First-principles data

PBEsol predicts that a substitutional Ga dopant (Ga(In)) in indium metal (In) (I4/mmm) (substituted fraction x = 1/32) has an energy of substitution of 0.14 eV.
PBEsol predicts that substitutional Co on the vanadium site (Co(V)) in Cl4FK2V (P4/mmm) (substituted fraction x = 1/4) has an energy of substitution of 3.04 eV.
HSE06 gives substitutional La on the Sr site (La(Sr)) (next to 4 P and 3 Pt) in PPt3Sr4 (Pmm2) (substituted fraction x = 1/16) (remark: doubtful: it includes the strain energy of another functional's geometry) an energy of substitution of -0.53 eV.
r²SCAN+rVV10 gives substitutional Ni on the Cu site (Ni(Cu)) (site 2 of 2) in BiCuO2 (P-1) (substituted fraction x = 1/6) an energy of substitution of 0.46 eV.
LDA predicts that substitutional Bi on the As site (Bi(As)) in AsMg2P3Si2 (C2) (substituted fraction x = 1/8) (remark: doubtful: it includes the strain energy of another functional's geometry) has an energy of substitution of 1.24 eV.
HSE06 predicts that substitutional Ga on the Zn site (Ga(Zn)) in Rh2TaZn (I4/mmm) (substituted fraction x = 1/8) (remark: doubtful: it includes the strain energy of another functional's geometry) has an energy of substitution of -0.49 eV.
PET-MAD-S 1.6 (machine-learned potential) predicts that Ir substituting for Al in L12 TiAl3 (Pm-3m) (1 in 24) has an energy of substitution of -2.03 eV.
SevenNet-l3i5 (machine-learned potential) gives substitutional Ba on the Sr site (Ba(Sr)) (site 2 of 2) in O9ScSr3Ta2 (P-3m1) (substituted fraction x = 1/6) an energy of substitution of -0.03 eV.
BEEF-vdW predicts that substitutional Ga on the Si site (Ga(Si)) in OsRuSiTi (F-43m) (substituted fraction x = 1/8) has an energy of substitution of 0.80 eV.
PBEsol gives substitutional Fe on the Si site (Fe(Si)) (next to 8 Mo and 2 Si) in pentamolybdenum trisilicide (Mo5Si3) (C2/c) (substituted fraction x = 1/12) an energy of substitution of 1.01 eV.
PBEsol predicts that substitutional C on the B site (C(B)) (site 2 of 6) in B20Na3 (P2/m) (substituted fraction x = 1/40) has an energy of substitution of -0.75 eV.
HSE06 gives substitutional Au on the Pd site (Au(Pd)) in La2PbPd2 (P4/mbm) (substituted fraction x = 1/12) an energy of substitution of 0.34 eV.
PBEsol predicts that substitutional Mn on the Ti site (Mn(Ti)) in Al2Ti (Cmmm) (substituted fraction x = 1/12) has an energy of substitution of 1.19 eV.
HSE06 gives substitutional Zn on the Al site (Zn(Al)) in AlV7 (R-3m) (substituted fraction x = 1/4) (remark: doubtful: it includes the strain energy of another functional's geometry) an energy of substitution of 0.84 eV.
PET-OMat-S (machine-learned potential) gives substitutional Zr on the Nb site (Zr(Nb)) in HfMn2Nb (P4/mmm) (substituted fraction x = 1/8) an energy of substitution of 0.24 eV.
PBEsol predicts that substitutional Fe on the Al site (Fe(Al)) (site 4 of 4) in Al4In2N3P3 (P3m1) (substituted fraction x = 1/12) (remark: doubtful) has an energy of substitution of 1.75 eV.
PET-OMat-S (machine-learned potential) predicts that substitutional Cs on the Ba site (Cs(Ba)) in BaLaMgO6Ru (I-4) (substituted fraction x = 1/4) (remark: not the ground state) has an energy of substitution of 4.44 eV.
r2SCAN gives substitutional Al on the Zn site (Al(Zn)) (site 2 of 2) in GeO6SnZn2 (R3) (substituted fraction x = 1/8) an energy of substitution of -2.60 eV.
MACE-MPA-0 (machine-learned potential) predicts that substitutional P on the Al site (P(Al)) (site 2 of 2) in strontium dialuminate (SrAl4O7) (C2/c) (substituted fraction x = 1/16) has an energy of substitution of 4.92 eV.
PBEsol predicts that Ga substituting for Pt in BaPtCu (P-6m2) (1 in 8) (remark: doubtful) has an energy of substitution of 0.48 eV.
MACE-MPA-0 (machine-learned potential) gives substitutional Fe on the Ni site (Fe(Ni)) in Ga7Ni3 (Im-3m) (substituted fraction x = 1/12) an energy of substitution of 0.76 eV.
r²SCAN+D3(BJ) gives substitutional As on the Ta site (As(Ta)) in 2H-tantalum disulphide (P6_3/mmc) (substituted fraction x = 1/8) an energy of substitution of 4.66 eV.
MACE-MPA-0 (machine-learned potential) gives Na substituting for Li in LiO (P42/mnm) (1 in 16) an energy of substitution of 1.00 eV.
r2SCAN predicts that Te substituting for S (site 4 of 4) in weissbergite (TlSbS2) (P-1) (1 in 16) (remark: doubtful: it includes the strain energy of another functional's geometry) has an energy of substitution of 0.57 eV.